DFT results

rev-vdW-DF2 predicts that atomic nitrogen on Rh(111) (1.8 × 10¹⁴ N atoms/cm², lowest-energy position) has a lowest of the three vibrational frequencies of N (host atoms fixed) of 468 cm⁻¹, a wavenumber ν̃ of the second highest of three localised nitrogen vibrations in a static lattice of 471 cm⁻¹ and a wavenumber ν̃ of the highest of three localised nitrogen vibrations in a static lattice of 525 cm⁻¹.